We ran HSE06+D3 on C13H12Cl2N2OZn (P-1) (at 2 GPa) and found that its theoretical band gap is 3.0 eV.
When InAl5PSb5 (P3m1) (on the lattice of InGa5PSb5) is calculated with DFT (PBEsol), the theoretical band gap is 0.0 eV.
When Zr8Pt4Zn3Hg (Immm) (+3% biaxial strain in the (001) plane) is calculated with DFT (PBEsol), the theoretical band gap is 0.0 eV.
We ran r2SCAN+rVV10 on B2S2O9 (C2) (+1.5% biaxial strain in the (001) plane) and found that its theoretical band gap is 7.8 eV.